Compound, Space group, System, Method, Remark, Result
Mo2C, Pbcn, "cleavage on the (100) plane, ζ-Fe2N-type structure, axes a < c < b, a cut that shares one atomic plane's atoms between the two sides, with C outermost on both sides", r2SCAN, "this cut was chosen for its relaxed work, and a flat one may break fewer bonds", broken-bond density 19.0 per nm²
titanium monosilicide (TiSi), Pnma, "decohesion between adjacent (100) planes, FeB-type structure, axes b < c < a, cut between atomic planes 0.96 Å apart, with Ti outermost on both sides", r2SCAN, -, broken-bond density 33.1 per nm²; elastic stiffness C′_33 (x′_3 along the plane normal) 234 GPa